Simulation summary

Within r2SCAN+rVV10, the (001) surface of NbBr4 (C2/m) (ending in 2 Br over Br) is found to have a Δz of surface Br (positive away from the slab center) of 0.01 Å. A Hf$_\text{In}$-V$_\text{Ga}$ pair in monoclinic InGaZnO$_4$ (IGZO) (P2/m) (ordered arrangement of the alloy atoms) was studied in DFT-HSE06 (remark: the host may rearrange around Hf_In–v_Ga(+1); Hf_In–v_Ga can rearrange into a lower defect), where its total magnetization for charge state q = +1 equals 1 Bohr magnetons. Within r2SCAN+rVV10 with HSE06 band edges, the point defect V$_\text{I}$ in tetragonal K$_2$Rb$_2$OI$_2$ (I4/mmm) is found to have an E$_{ZPL}$ (electron capture, initial charge +1) of 1.35 eV, a relaxation energy E$_{rel}$ (electron capture, initial charge +1) of 0.50 eV, a mean phonon energy ħω for electron capture at q = +1 of 23 meV, a lower-bound estimate of the Huang–Rhys parameter S for electron trapping in charge state +1 of 21.4, a classical electron capture barrier for charge state +1 of 0.36 eV and a photoluminescence peak energy for radiative recombination of a conduction-band electron with the defect in charge state +1 of 0.85 eV. The point defect V$_\text{Ga}$ in cubic gallium aluminum phosphide (Ga$_3$AlP$_4$) (P$\bar{4}$3m) (growth conditions most conducive to defect formation) was studied in r2SCAN with HSE06 band edges, where its formation energy (charge -3, Fermi level at VBM) equals 6.94 eV. A self-trapped electron in sillimanite (Al2SiO5) (Pnma) was studied in DFT-r2SCAN (remark: no self-trapped carrier was found), where its polaron binding energy equals 0.00 eV. Within r2SCAN with HSE06 band edges, half-Heusler PtDySb is found to have a p-type limit of E$_F$ − E$_V$ of -1.41 eV and an n-type doping limit below the CBM of -0.58 eV. Within r2SCAN with HSE06 band edges, the point defect V$_\text{Zn}$ in trigonal magnesium zinc sulfide (MgZn$_4$S$_5$) (P3m1) (1b site (1/3, 2/3, 0.7)) is found to have a number of unpaired electrons in the -1 charge state of 1 and a number of unpaired electrons in the -2 charge state of 0.00. the (21$\bar{3}$4) alpha-lithium hexahydroaluminate surface (Li$_2$H$_3$-terminated, with Li$_2$Al$_2$H$_6$ beneath) was studied in DFT-r2SCAN, where its computed forbidden gap width at the crystal surface equals 3.63 eV. A random substitutional alloy of Gd$_{0.75}$Y$_{0.25}$VO$_3$ (Pnma) was studied in r2SCAN+U, where its mean absolute spin magnetic moment within Gd atomic spheres equals 6.84 Bohr magnetons and its mean absolute spin magnetic moment within V atomic spheres equals 1.52 Bohr magnetons. A (1 1 0)-oriented surface of cubic Al (aluminum) (Fm$\bar{3}$m) (terminated by half a plane of Al, with Al beneath) was studied in DFT-r2SCAN, where its Δz of surface Al (positive away from the slab center) equals -0.12 Å. Al migration by the interstitial mechanism in ZnTe (F-43m) (zinc-blende, charge +3) was studied in DFT-r2SCAN (remark: In r2SCAN a form with the displaced host atom further from the guest, or the host further rearranged, lies up to 0.5 eV below the lowest compact form), where its migration barrier in all three dimensions equals 0.91 eV. The (11-1) surface of C4H6DyFO6 (C2/m) (ending in half a plane of H4O2 over H, from the bulk band edges) was studied in DFT-HSE06 (remark: 4f levels left out), where its electron affinity χ equals 1.39 eV. A neutral C vacancy in Nb2GaC MAX phase (P63/mmc) (C-rich) was studied in DFT-r2SCAN, where its defect formation energy without geometry optimisation equals 2.44 eV and its Δμ$_{tot}$ equals 0.0 Bohr magnetons. A random substitutional alloy of In$_{0.375}$Ga$_{0.625}$Se (P6$_3$/mmc) was studied in DFT-HSE06, where its computed VBM–CBM gap equals 1.56 eV. monoclinic Ga$_2$S$_3$ (gallium sesquisulfide) (C2/m) was studied in r2SCAN+rVV10, where its exfoliation energy per unit area equals 14.1 meV/Å^2, its per-atom exfoliation energy equals 35 meV atom⁻¹, its exfoliation energy from a more stable stacking equals 15.7 meV/Å^2 and its monolayer ionization energy equals 6.13 eV. Within r2SCAN+rVV10 with HSE06 band edges, the point defect F$_\text{S}$ in orthorhombic InSbS$_3$ (Pnma) (4c site (0.31, 0.25, 0.21), most favorable growth conditions for this defect) (remark: further charges may be stable) is found to have a defect formation energy with E$_F$ halfway between the VBM and CBM of 0.45 eV. Within DFT-r2SCAN, a Ge$_\text{Si}$-V$_\text{Si}$ pair in diamond cubic silicon (Fd$\bar{3}$m) is found to have a binding energy of the complex ((Ge$_\text{Si}$-V$_\text{Si}$)$^{2+}$ formed from Ge$_\text{Si}^{0}$ + V$_\text{Si}^{2+}$, energy released on pairing) of 0.23 eV, a binding energy of the complex ((Ge$_\text{Si}$-V$_\text{Si}$)$^{+}$ formed from Ge$_\text{Si}^{0}$ + V$_\text{Si}^{+}$, energy released on pairing) of 0.22 eV, a binding energy of the complex ((Ge$_\text{Si}$-V$_\text{Si}$)$^{0}$ formed from Ge$_\text{Si}^{0}$ + V$_\text{Si}^{0}$, energy released on pairing) of 0.21 eV and a binding energy of the complex ((Ge$_\text{Si}$-V$_\text{Si}$)$^{-}$ formed from Ge$_\text{Si}^{0}$ + V$_\text{Si}^{-}$, energy released on pairing) of 0.21 eV. Within r2SCAN with HSE06 band edges, S vacancy in AgCd2GaS4 (Pmn21) (site 4b at 0.23 0.67 0.61, in the growth that favours it most) (remark: further charges may be stable) is found to have a formation energy (charge +2, Fermi level at VBM) of -0.05 eV, a formation energy (charge +1, Fermi level at VBM) of 1.37 eV, a formation energy (charge 0, Fermi level at VBM) of 2.03 eV, a formation energy (charge -1, Fermi level at VBM) of 4.44 eV and a formation energy (charge -2, Fermi level at VBM) of 6.84 eV. F on Se's site in Cu6Zn3Sn3Se4S8 (Cm) (site 2a at 0.22 0 0.42) was studied in r2SCAN with HSE06 band edges (remark: further charges may be stable), where its (-/+) thermodynamic transition level above the valence band edge equals 0.69 eV and its (-/+) thermodynamic transition level below the conduction band edge equals 0.24 eV. Mn migration by the interstitial mechanism in GaP (zinc-blende, charge +2, unpaired electrons: 5) was studied in RPA+ on HSE06's orbitals, where its migration energy for three-dimensional diffusion equals 0.96 eV. Within DD-RSH-CAM, the point defect Ru$_\text{Ba}$ in rhombohedral BTO (R3m) (remark: further charges may be stable) is found to have a spectral width of the emission at room temperature (e⁻ capture, initial q = +2) of 0.68 eV. the (1 1 $\bar{1}$) tavorite-type iron fluorosulfate surface (C2/c) (O-terminated, with S, O and 2 O beneath, from the bulk band edges) was studied in r2SCAN+U, where its electron affinity χ equals 7.50 eV. A neutral S vacancy in 10H-ZnS (P63mc) (site 2b at 1/3 2/3 0.18, S-rich) was studied in DFT-r2SCAN, where its defect formation energy without geometry optimisation equals 4.60 eV and its Δμ$_{tot}$ equals 0.0 Bohr magnetons. Within r2SCAN+rVV10, the (1 0 0) orthorhombic SiTe$_3$ surface (Pnma) (terminated by 2 Te, with Te beneath) is found to have an E$_{surf}$ of 0.40 J/m^2. Within DFT-HSE06, Ga on Hf's site next to Ta on Hf's site in HfZrO4 (Pc) (an ordered alloy) (remark: some electrons of Ga_Hf–Ta_Hf(-4) may be the host's own; the host may rearrange around Ga_Hf–Ta_Hf(-4)) is found to have a total magnetization for charge state q = -4 of 0 Bohr magnetons. Barium vacancy (V$_\text{Ba}$) diffusion in rock-salt barium selenide (ion charge: 2, path: the easiest) was studied in HSE06 on a learned potential's paths, where its E$_{mig}$ equals 1.68 eV. Within DFT-HSE06, the point defect Al$_\text{Ti}$ in anatase (titania) is found to have a total magnetization for charge state q = 0 of 1 Bohr magnetons and a total magnetization for charge state q = -1 of 0 Bohr magnetons. Within DFT-r2SCAN, a V$_\text{Be}$-V$_\text{O}$ pair in wurtzite beryllia is found to have a binding energy of the complex ((V$_\text{Be}$-V$_\text{O}$)$^{2+}$ formed from V$_\text{Be}^{0}$ + V$_\text{O}^{2+}$, energy released on pairing) of 1.61 eV, a binding energy of the complex ((V$_\text{Be}$-V$_\text{O}$)$^{+}$ formed from V$_\text{Be}^{-}$ + V$_\text{O}^{2+}$, energy released on pairing) of 2.68 eV, a binding energy of the complex ((V$_\text{Be}$-V$_\text{O}$)$^{0}$ formed from V$_\text{Be}^{2-}$ + V$_\text{O}^{2+}$, energy released on pairing) of 3.77 eV, a binding energy of the complex ((V$_\text{Be}$-V$_\text{O}$)$^{-}$ formed from V$_\text{Be}^{2-}$ + V$_\text{O}^{+}$, energy released on pairing) of 2.29 eV and a binding energy of the complex ((V$_\text{Be}$-V$_\text{O}$)$^{2-}$ formed from V$_\text{Be}^{2-}$ + V$_\text{O}^{0}$, energy released on pairing) of 0.50 eV. Within DFT-HSE06, the (01-12) surface of AgRuF6 (R-3) (ending in F over 2 F, from the bulk band edges) is found to have an E$_{vac}$ − E$_{VBM}$ of 8.67 eV. A dilute Cr impurity in orthorhombic Ni$_2$Si (dinickel silicide) (Pnma) was studied in DFT-r2SCAN (remark: it replaces Ni), where its ΔH$_{soln}$ (at solute saturation) equals 0.57 eV, its ΔV equals 4.4 Å³ per solute atom and its solute magnetic moment equals 2.7 Bohr magnetons. Interstitial Ni in O1-NiO2 (P-3m1) (in equilibrium with the phases into which the crystal would decompose) was studied in r2SCAN+rVV10 with HSE06 band edges, where its defect formation energy with E$_F$ halfway between the VBM and CBM equals -0.05 eV. Within RPA+ on r2SCAN's orbitals, carbon interstitial migration in Sc$_2$O$_3$ (scandia) (bixbyite, net charge +4) (remark: this method missed its lab check) is found to have a migration energy for three-dimensional diffusion of 1.93 eV.